Simulation summary

| Crystal | Symmetry | Case | experimental value | Theory | Result |
|---|---|---|---|---|---|
| InAlS2 | C2 | (100) surface, 10.0 Å film | - | DFT (PBEsol) | E_vac − E_CBM 3.31 eV |
| MnPd3 | P63/mmc | neutral Mn vacancy, 24-atom cell | - | DFT (PBEsol) | density of states within about 0.4 eV of the Fermi energy 1.104 states/eV per atom; degree of spin polarisation around EF 10.98 %; net μ_spin per cell 24 Bohr magnetons; highest spin magnetic moment among all atomic sites 3.963 Bohr magnetons |
| ecandrewsite (ZnTiO₃) | - | Ir incorporated on the Ti sublattice (Ir_Ti), 1 in 8 | - | AM05 | net μ_spin per cell 0.998 Bohr magnetons; highest spin magnetic moment among all atomic sites 0.576 Bohr magnetons |
| Rh₂O₃(II) | - | - | Rh2O3 (III, Pbca): band gap = 1.2 eV | HSE12 | calculated minimum direct energy gap 3.207 eV |